BaCaGa₄O₈ (space group Imm2), pressurized to 20 GPa | LDA | calculated Eg 3.4 eV
BeZnTe₂ (space group P-4m2), under uniaxial strain of -1.6% in the [110] direction | r²SCAN | strain-induced change in total energy 1.190 meV atom⁻¹ | σ (uniaxial, tension positive) -0.905 GPa